DFT results

When chlorine atom replacing ruthenium at the Σ3 [1-10](112) symmetric tilt grain boundary in RuAl of CsCl type (on a Ru site at a distance of 1.3 Å from the grain boundary plane, 1 solute atom per 0.87 nm² of boundary) is calculated with DFT-r2SCAN (remark: not checked against measurements; the host has moments that may be an artifact), the impurity segregation energy with respect to a substitutional lattice site in bulk RuAl (negative if bound) is -0.88 eV.
When S substituting for Ru at the coincidence interface of RuAl(110) with Si-terminated 3C-SiC(111) (substituting for Ru 0.7 Å from the interface plane, one solute atom per 1.64 nm², matched at 13:20 surface cells, rotated by 16.1°, SiC strained by 0.8% and -1.3%) is calculated with DFT-r2SCAN (remark: not checked against measurements; an idealized interface, with no sites tried inside the SiC; the host has moments that may be an artifact), the impurity segregation energy with respect to a substitutional lattice site in bulk RuAl (negative if bound) is -1.31 eV.
When Cl on the Al site at the coincidence interface between RuAl(110) and Ta-terminated TaN(0001) in the WC structure (1 solute per 1.51 nm², 6:10 surface unit cell match, twist angle 24.7°, TaN strain 1.6% and -0.5%) is calculated with RPBE (remark: not checked against measurements; an idealized interface, with no sites tried inside the TaN), the min E_seg vs. substitutional solute in bulk RuAl (E_seg < 0: segregation favored) is -1.44 eV.
We ran DFT-r2SCAN on Co substituting for Ru at the metastable form of the coincidence interface of RuAl(110) with O-terminated α-quartz SiO2(0001) (substituting on the most open Ru site, one solute atom per 1.26 nm², matched at 10:6 surface cells, rotated by 0°, SiO2 strained by 1.1% and -1%) (remark: not checked against measurements; an idealized interface, with no sites tried inside the SiO2; the partner has distorted; the clean interface may be only metastable; the host has moments that may be an artifact; the interface was relaxed in a higher electronic state) and found that its impurity segregation energy with respect to a substitutional lattice site in bulk RuAl (negative if bound) is -1.18 eV.
We ran RPBE on Cu on the Ru site at the coincidence interface between RuAl(110) and N-terminated TiN(111) (1 solute per 1.64 nm², 13:21 surface unit cell match, twist angle 11.3°, TiN strain 1.7% and -1.2%) (remark: not checked against measurements; an idealized interface, with no sites tried inside the TiN) and found that its min E_seg vs. substitutional solute in bulk RuAl (E_seg < 0: segregation favored) is -0.40 eV.
We ran DFT-r2SCAN on the S-for-Ru substitution at the coincidence-type interphase boundary between (110)-oriented RuAl and (0001)-oriented Ti (substituting on the most compressed Ru site, one solute atom per 1.26 nm², matched at 10:18 surface cells, rotated by 5.3°, Ti strained by -2.2% and -4.2%) (remark: not checked against measurements; an idealized interface, with no sites tried inside the Ti) and found that its impurity segregation energy with respect to a substitutional lattice site in bulk RuAl (negative if bound) is -0.17 eV.